[r²SCAN] Ga2 Sr3 Zn1 in Cmmm, #65: reflectivity (450 nm) = 60 %, reflectivity (550 nm) = 61 %, reflectivity (633 nm) = 65 %, reflectivity (650 nm) = 65 %
[r2SCAN+rVV10] La2 Se9 U2 in Pmma, #51: ω_p = 3.43 eV, rms electron group velocity at E_F = 7.95 ×10⁵ m/s, ρ_0λ product = 40.4 ×10⁻¹⁶ Ω m², ω_p,min = 0.17 eV, ħω_p (max) = 4.89 eV, electrical resistivity times electron mean free path (ρ·λ) for transport along the best axis = 19.4 ×10⁻¹⁶ Ω m²
[r²SCAN] Ba1 Br4 F4 Pb3 in P4mm, #99: ⟨V_Bader⟩(Ba) = 23.8 Å^3, ⟨V_Bader⟩(Pb) = 21.9 Å^3, ⟨V_Bader⟩(Br) = 33.5 Å^3, ⟨V_Bader⟩(F) = 13.5 Å^3
[r²SCAN] As3 P1 S3 Sc8 in R3̄m, #166: orbital-resolved DOS at E_F for Sc 3d (eV⁻¹ per Sc atom) = 0.72, orbital-resolved DOS at E_F for As 4s (eV⁻¹ per As atom) = 0.002, orbital-resolved DOS at E_F for As 4p (eV⁻¹ per As atom) = 0.089, orbital-resolved DOS at E_F for P 3p (eV⁻¹ per P atom) = 0.031, orbital-resolved DOS at E_F for S 3p (eV⁻¹ per S atom) = 0.058
[r²SCAN] Al8 Ir1 Rh2 in Cm, #8: theoretical VBM–CBM gap = 0.00 eV
[r²SCAN] Cs₂Mo₂O₅(HAsO₄)₂·H₂O in P1̄, #2: average net Bader charge per Cs atom = 0.93 e, average net Bader charge per Mo atom = 2.79 e, average net Bader charge per H atom = 0.63 e, average net Bader charge per As atom = 2.84 e, average net Bader charge per O atom = -1.12 e
[r²SCAN] Ru3 V2 Zr1 in P4/mmm, #123: unscreened intraband plasma energy = 3.96 eV, minimum principal-axis bare plasma energy ħω_p,min = 3.14 eV, lowest plasmon energy = 11.28 eV, solar-weighted absorptance of an optically thick sample = 37 %, luminous transmittance of a 10 nm thick film = 8 %, width of the hyperbolic region = 0.00 eV
[r²SCAN] Fe4RhIr3 in Pmmm: bulk modulus B = 247 GPa
[r2SCAN + spin-orbit coupling] Br1 H1 O1 Ra1 in Pnma, #62: r2SCAN E_g w/ SOC = 4.48 eV
[HSE] C₁₄H₁₂BrN₅O₂ in P1̄, #2: theoretical VBM–CBM gap = 2.99 eV
[r2SCAN+rVV10] Ba1 Cl6 Os1 in R3̄m, #166: m* of holes parallel to the (001) plane = 44 mₑ, hole mass parallel to the c-axis = 28 mₑ
[r²SCAN] In5 La6 Sb1 in Immm, #71: imaginary part of the interband dielectric function at 0.5 eV = 52, imaginary part of the interband dielectric function at 0.75 eV = 43, imaginary part of the interband dielectric function at 1 eV = 31, imaginary part of the interband dielectric function at 1.25 eV = 26, imaginary part of the interband dielectric function at 1.5 eV = 23, imaginary part of the interband dielectric function at 2 eV = 22
[r²SCAN] Pd15 Sb1 Sn4 in P4/mmm, #123: width of the hyperbolic region = 0.00 eV, mean imaginary part of the interband dielectric function from 800 to 2500 nm = 47
[r²SCAN] Ag1 Au2 Sr1 Zn1 in I4̄m2, #119: width of the hyperbolic region = 0.00 eV, mean imaginary part of the interband dielectric function from 800 to 2500 nm = 34
[r2SCAN+U] Ba3 O9 W2 Zn1 in C2, #5: theoretical VBM–CBM gap = 0.98 eV
[r2SCAN+rVV10] Cu1 Na2 Rb1 S2 in I4/mmm, #139: m_e* (DOS) = 0.39 mₑ, effective density of states at the conduction band edge at 300 K = 6.2e+18 per cm³, energy offset of the second conduction band from the first = 1.85 eV, hole effective mass m_p* = 2.3 mₑ, density of states effective mass of holes = 5.0 mₑ, hole effective density of states (Nv) at 300 K = 2.8e+20 per cm³
[r²SCAN] sanguite (KCuCl₃): VB1–VB2 splitting in the spin channel of the VBM = 0.00 eV
[r²SCAN] Rh5 Sn1 Zr2 in Pbam, #55, Sn-119 Moessbauer spectrometry: Sn isomer shift δ (vs. CaSnO₃ or SnO₂) = 1.33 mm/s, quadrupolar splitting for Sn = -0.48 mm/s, zz component of the Sn electric-field-gradient tensor in its principal axis system = 5.30 ×10²¹ V/m², asymmetry parameter of the electric field gradient at Sn = 0.75
[r²SCAN] Ga2 Hf2 Ir1 in P4/mnc, #128: L* value = 76, CIELAB a* = 3, CIELAB yellow-blue coordinate b* = 2, C* value in CIELAB color space = 4
[r2SCAN + spin-orbit coupling] C₄H₅N₃S in P1̄, #2: r2SCAN E_g w/ SOC = 3.99 eV
[r²SCAN] Ag1 Ba2 Pd4 Sn3 in P4̄m2, #115: ε′(633 nm) = -7.0, imaginary part of the dielectric function at 633 nm = 9.5
[r2SCAN+U] brannerite-type MnV2O6 in C2/m: shear elastic modulus = 45.9 GPa, E-modulus = 115 GPa, Poisson's coefficient ν = 0.26, density = 4.13 g/cm³, B = 57.3 GPa, universal anisotropy index A^U = 2.1
[r2SCAN+rVV10] Br4 Ce1 H2 Sc1 in P6̄m2, #187: formation enthalpy = -1.57 eV atom⁻¹
[r2SCAN+rVV10] Ag1 Ba4 In1 Se6 in P2₁/c, #14: In 5p electron count per atom (filled states) = 1.8, Se 4p electron count per atom (filled states) = 5.2, barycentre of the filled part of the Se 4p band referenced to the valence band edge E_v = -1.76 eV